First-principles data

crystal; symmetry; system; theory; result
tetragonal GaRu4Sc5; P4/mmm, no. 123; (110) facet, thickness t = 9.1 Å; HISS; calculated band gap 0.00 eV
monoclinic ordered Hf0.25Zr0.25Ti0.5S2; C2/m, no. 12; free-standing 2D crystal, 2-layer stack; DFT (LDA); electron affinity 5.97 eV